Simulation summary

## trigonal AlSeCl (P3m1)
PET-MAD-S 1.6+D3(BJ) (machine-learned potential) results
mean atomic volume: 25.7 A^3/atom